We ran r²SCAN on tetragonal CaPt4Be4 (I4/mmm) and found that its formation energy from the elements is -0.76 eV atom⁻¹.